First-principles data

Compound & Symmetry & Case & Theory & Remark & Substitutional energy [eV] \\
\hline
orthorhombic Ga$_{4}$InN$_{5}$ & Imm2 & carbon atom occupying a nitrogen lattice site (next to 2 Ga and 2 In), 1/15 substitution & GGA-PBEsol & - & 3.33 \\
hexagonal Sn$_{2}$CoMg$_{6}$ & P$\bar{6}$2m & copper atom occupying a magnesium lattice site (13-fold site), 1/18 substitution & HSE & doubtful: it includes the strain energy of another functional's geometry & 0.62 \\
rhombohedral Cu$_{3}$Na$_{2}$KP$_{2}$ & R$\bar{3}$m & silver atom occupying a copper lattice site, 1/12 substitution & GGA-PBEsol & - & 0.14 \\
hcp Ag & P6$_{3}$/mmc & nickel at a substitutional site, 1/36 substitution & r2SCAN-L & doubtful: it includes the strain energy of another functional's geometry & 0.92 \\
CuGa2AsSe2 & I-4m2 & Bi substituting for Se, 1 in 10 & GGA-PBEsol & - & 1.80 \\
enargite-type Cu$_{3}$PSe$_{4}$ & - & carbon atom occupying a phosphorus lattice site, 1/4 substitution & r²SCAN & - & 2.58 \\
trigonal MoNb$_{4}$CN$_{4}$ & P3m1 & vanadium atom occupying a niobium lattice site (site 2 of 4), 1/16 substitution & TM & doubtful: it includes the strain energy of another functional's geometry & 0.33 \\
Ba2NiOsO6 & Fm-3m & N substituting for O, 1 in 24 & r²SCAN & - & 3.04 \\
CdZn2SeTe2 & Cm & As substituting for Te (next to 2 Cd and 2 Zn), 1 in 12 & r2SCAN+D4+SOC & doubtful: it includes the strain energy of another functional's geometry & 1.22 \\
HfSnS2Te2 & P3m1 & As substituting for Te (site 4 of 4), 1 in 12 & PET-OMat-S (machine-learned potential) & doubtful: it includes the strain energy of another functional's geometry & 0.74 \\
cubic Ru$_{7}$Zr$_{4}$Si$_{6}$ & Im$\bar{3}$m & tantalum atom occupying a zirconium lattice site, 1/8 substitution & r²SCAN & - & 1.24 \\
orthorhombic W$_{3}$V$_{13}$ & Amm2 & molybdenum atom occupying a tungsten lattice site (next to 12 V and 2 W), 1/6 substitution & HSE & doubtful: it includes the strain energy of another functional's geometry & -0.17 \\